Q: What does r²SCAN give for orthorhombic barium nitridoborate (space group P2<sub>1</sub>2<sub>1</sub>2<sub>1</sub>, no. 19)?
A: The dominant Raman mode frequency is 1054 cm^-1, the area % of the strongest Raman peak is 12, the Raman efficiency (strongest line) is 96 ×10⁻⁹ per cm per sr, the Raman efficiency summed over all modes is 830 ×10⁻⁹ per cm per sr and the isotropic average of the electronic dielectric tensor is 4.20.

Q: What does HSE06 + SOC give for holes in K2NiF4-type Rb2MgF4 (space group I4/mmm) (remark: The holes are so heavy that they may hop rather than move in bands, which the calculation assumes)?
A: The Seebeck coefficient at 600 K and a carrier concentration of 1e+18 cm⁻³ is 920 μV K⁻¹, the Seebeck coefficient at 600 K and a carrier concentration of 1e+19 cm⁻³ is 722 μV K⁻¹, the Seebeck coefficient at 600 K and a carrier concentration of 1e+20 cm⁻³ is 524 μV K⁻¹ and the Seebeck coefficient at 600 K and a carrier concentration of 1e+21 cm⁻³ is 326 μV K⁻¹.

Q: What does r²SCAN + SOC give for ThAu2Si2 (space group I4/mmm) (remark: The undoped crystal's own electrons and holes change the coefficient by 10 μV/K or more up to 10²¹ per cm³ at 300 K, up to 10²¹ at 600 K and up to 10²¹ at 900 K, and the second set's often at heavier doping and lower temperature too. Those values, of which some even have their sign reversed, hang on the overlap, and on giving electrons and holes the same relaxation time. r2SCAN can close a real gap)?
A: The electrical conductivity per relaxation time σ/τ of the undoped material at room temperature is 330 ×10¹⁸ per Ω m s, the electrical conductivity per relaxation time σ/τ of the undoped material at 600 K is 330 ×10¹⁸ per Ω m s and the electrical conductivity per relaxation time σ/τ of the undoped material at 900 K is 320 ×10¹⁸ per Ω m s.

Q: What does r²SCAN give for Ge 3d in orthorhombic TaNiGe (space group Pnma, no. 62) (reference: germanium, in space group 227)?
A: The core-electron binding energy (CEBE) measured from the Fermi level is 28.53 eV, the core-level shift is -0.83 eV, the initial-state contribution to the binding energy shift is -0.60 eV and the BE shift due to core-hole screening is -0.23 eV.

Q: What does r²SCAN give for CuPdP2O7 (space group C2/c)?
A: The 1D u<sub>rms</sub>(Cu) at 0 K is 0.043 Å, the 1D u<sub>rms</sub>(Pd) at 0 K is 0.035 Å, the 1D u<sub>rms</sub>(P) at 0 K is 0.041 Å and the 1D u<sub>rms</sub>(O) at 0 K is 0.058 Å.

Task: estimate the r²SCAN result for orthorhombic KGd<sub>2</sub>CuS<sub>4</sub> (space group Cmcm, no. 63).
Answer: magnetic moment per atom 0.0 Bohr magnetons per atom

Q: What does r²SCAN + SOC give for defect chalcopyrite CdIn2Te4 (space group I-4)?
A: The σ<sub>a</sub>/τ (undoped, 600 K) is 6.5e-05 ×10¹⁸ per Ω m s, the σ<sub>a</sub>/τ (undoped, 900 K) is 0.0046 ×10¹⁸ per Ω m s, the intrinsic σ/τ along c at 600 K is 4.6e-05 ×10¹⁸ per Ω m s and the intrinsic σ/τ along c at 900 K is 0.0032 ×10¹⁸ per Ω m s.

Task: estimate the r²SCAN result for orthorhombic BaSi<sub>6</sub>N<sub>8</sub> (space group Imm2, no. 44).
Answer: hole Fröhlich mass 2.0 mₑ and electron Fröhlich mass 1.2 mₑ

Q: What does r²SCAN give for Ba2EuNbO6 (space group C2/c) (at 300 K)?
A: The lattice heat conductivity is 1.4 W/(m·K), the lattice thermal conductivity without isotope scattering is 1.4 W/(m·K), the κ<sub>L</sub> at 100 nm grain size is 1.3 W/(m·K), the lattice thermal diffusivity α<sub>L</sub> is 0.63 mm²/s, the volumetric heat capacity at constant volume is 2.28 MJ/(m³ K) and the anharmonic phonon linewidth as a percentage of phonon frequency (weighted by heat capacity) is 6.4.

Task: estimate the r²SCAN result for beta1-Cu3Al (space group Fm-3m) (remark: without LO-TO splitting).
Answer: top zone-centre optical mode 301 cm^-1

Q: What does r²SCAN + SOC give for tetragonal Ag<sub>2</sub>GaAlSe<sub>4</sub> (space group I-4, no. 82)?
A: The electrical conductivity per relaxation time σ/τ of the undoped material at 900 K is 0.0021 ×10¹⁸ per Ω m s.

Q: What does r²SCAN + SOC give for holes in Sr8PtSi2O14 (space group C2) (remark: The holes are so heavy that they may hop rather than move in bands, which the calculation assumes)?
A: The maximum S²σ/τ at room temperature is 4.0 ×10¹⁰ W/(m K² s), the maximum S²σ/τ at 600 K is 3.0 ×10¹⁰ W/(m K² s) and the maximum S²σ/τ at 900 K is 2.2 ×10¹⁰ W/(m K² s).

Q: What does r²SCAN give for trigonal BaPdWO<sub>6</sub> (space group P312, no. 149)?
A: The 1D u<sub>rms</sub>(Ba) at 0 K is 0.040 Å, the 1D u<sub>rms</sub>(Pd) at 0 K is 0.033 Å, the 1D u<sub>rms</sub>(W) at 0 K is 0.030 Å and the 1D u<sub>rms</sub>(O) at 0 K is 0.059 Å.

Q: What does r²SCAN give for tetragonal GaOF (space group P4<sub>1</sub>2<sub>1</sub>2, no. 92)?
A: The constant-volume specific heat capacity at 298 K is 0.547 J g⁻¹ K⁻¹.

Task: estimate the r²SCAN result for rhombohedral magnesium zirconium trioxide (space group R3c, no. 161).
Answer: electron–LO-phonon coupling constant α<sub>e</sub> 3.95, electron-polaron binding energy E<sub>b</sub> 349 meV and mean LO phonon frequency ω<sub>LO</sub> 83 meV

Q: What does r²SCAN + SOC give for CB electrons in monoclinic LaPdScTe<sub>3</sub> (space group P2<sub>1</sub>/m, no. 11) (remark: The undoped crystal's own electrons and holes change the coefficient by 10 μV/K or more up to 10²⁰ per cm³ at 300 K, up to 10²⁰ at 600 K and up to 10²⁰ at 900 K, and the second set's often at heavier doping and lower temperature too. Those values hang on the overlap, and on giving electrons and holes the same relaxation time. r2SCAN can close a real gap. HSE06 gives these bands no gap)?
A: The Seebeck coefficient at room temperature and a carrier concentration of 1e+18 cm⁻³ is -3 μV K⁻¹, the Seebeck coefficient at room temperature and a carrier concentration of 1e+19 cm⁻³ is -5 μV K⁻¹, the Seebeck coefficient at room temperature and a carrier concentration of 1e+20 cm⁻³ is -23 μV K⁻¹ and the Seebeck coefficient at room temperature and a carrier concentration of 1e+21 cm⁻³ is -25 μV K⁻¹.